NH* + * → H* + N* on Ru(10-11), with * a surface site
functional: optB88-vdW//rev-vdW-DF2
remark: not checked against measurements
reaction energy (each species adsorbed separately): 0.03 eV

Mo(110) with 3.6 Cl per nm² on its terrace, etch step *MoCl2 + *Cl → MoCl3(g) (the Mo is an adatom, and takes Cl from the terrace), 1.12 nm² cell
functional: rev-vdW-DF2//r2SCAN+rVV10
remark: not checked against measurements; other bonds change too; the open-shell product is less sure
reaction energy (to the separated products): 6.10 eV
desorption energy of the gaseous product: 4.97 eV
desorption energy of the gaseous product (from its lowest adsorbed form found): 5.14 eV

β-Si3N4(0001) with NH2 and NH coverages of 6.0 and 6.0 nm⁻², etch step (*N)2SiF2 + MeOH(g) → (*N)SiF2(OCH3) + *NH (MeOH breaking the Si-N back bond; once the site has reacted with 1 HF; the site also has a dative bond to *NH2), 1.50 nm² supercell
functional: rev-vdW-DF2//r2SCAN+rVV10
remark: not checked against measurements; other bonds change too
reaction energy (from the separated reactants to the product): -1.01 eV
reaction energy (from the separated reactants to the product, at the best site found): -1.01 eV

bare TiN(100), reaction EtOH → OEt* + H* (by O-H scission, with the H going to the surface's N; EtOH = ethanol), 1.16 nm² cell
functional: rev-vdW-DF2//r2SCAN+rVV10
remark: not checked against measurements
reaction energy (from the separated reactants to the adsorbed products): -0.66 eV